With HSE06 on r²SCAN geometries, we obtain for InAs (space group F-43m) (stretched along [110], otherwise unconstrained) (remark: the same calculation in r2SCAN missed its lab check; a rough estimate, from a coarse k-mesh) an ideal tensile strength estimated at the r2SCAN peak strain of 10.8 GPa.

With RPBE//rev-vdW-DF2, we obtain for the surface reaction Ru(PF3)5_ads → Ru(PF3)4_ads + PF3_ads on Ru(0001) with a N precoverage of 3.8 × 10¹⁴ atoms/cm² (supercell area of 1.59 nm²) (remark: this method puts whole depositions too far uphill; an adsorbed state may be short-lived) an energy of reaction with all species adsorbed separately of -0.27 eV.

Calculations on an O atom (bonded to 2 In and 1 Zn; 3.49 Å from the defect) at an O vacancy holding two H (charge +2; as one H on metal and a hydroxyl; the missing O was bonded to 3 In and 1 Ga; nearest metals Ga at 1.8 Å, In at 2.3 Å, In at 2.3 Å, In at 2.3 Å and In at 3.5 Å) in amorphous In-Ga-Zn-O (In:Ga:Zn = 5:1:3) with r2SCAN (remark: such values missed their lab check; a learned potential made the glass) yield a NQCC C_Q for ¹⁷O of 2.32 MHz and a quadrupolar asymmetry parameter ηQ of 0.81.

Calculations on surface V_Al on ScAl(100) (CsCl prototype, Al termination) (ideal surface with the energetically preferred termination) with r2SCAN (remark: not checked against measurements; uses lower magnetic states in which it wasn't relaxed) yield a Vineyard prefactor of 7.6 THz and a magnitude of the imaginary frequency at the transition state of 1.8 THz.

With r²SCAN + Boltzmann transport with electron-phonon scattering, we obtain for TiP-type HfP (space group P63/mmc) (remark: this method missed its lab check on Hall coefficients for a constant mean free path) an ordinary low-field Hall coefficient RH for B ∥ a at 295 K (negative for electrons) of -17.6 ×10⁻¹⁰ m³/C, a weak-field ordinary Hall constant at 295 K for a c-axis field (positive if hole-like) of -7.25 ×10⁻¹⁰ m³/C, a directional mean of the ordinary Hall coefficient for ωcτ ≪ 1 at 295 K (RH < 0 for electrons) of -14.1 ×10⁻¹⁰ m³/C and a phonon-limited μH at 295 K (from directional averages) of 51 cm²/(V s).

With HSE06, we obtain for the complex formed by a C atom occupying a Si lattice site and the O self-interstitial in low quartz (SiO2) (charge +1, spin 1/2, about C1 symmetry, nucleus: Si with 4 O at 1.61 to 1.62 Å, 3.75 Å from the atom with the most spin) (remark: the isotropic part lacks core polarization) a ²⁹Si isotropic hf coupling (Axx + Ayy + Azz)/3 of -0.49 MHz and an anisotropic HF interaction constant b for ²⁹Si (defined by A∥ = a + 2b) of -0.29 MHz.

With r²SCAN+rVV10, we obtain for the reaction O-H* + MoCl5 → O-MoCl4* + HCl on m-ZrO2(-111) hydroxylated with 4.5 bridging OH nm⁻² (surface cell area 1.33 nm²) a H–Cl separation at the saddle point for the bond that forms of 1.62 Å, a Mo–O separation at the saddle point for the bond that forms of 1.91 Å, an O–H separation at the saddle point for the bond that breaks of 1.11 Å and a lower bound on the saddle-point imaginary frequency of 260 cm^-1.

Calculations on diffusion of the pair of substitutional As and a vacancy on Si sites along the Σ5 (210)[001] symmetric tilt grain boundary in diamond-cubic Si (charge state 0) with DD-PBE0 (remark: not checked against measurements) yield a migration barrier Em, [001] direction of 1.85 eV, a migration barrier Em, [1-20] direction of 1.85 eV, a migration barrier along the easiest direction, referenced to bulk of 0.74 eV and a migration barrier in the easiest direction minus the bulk's, plus the segregation energy of -0.42 eV.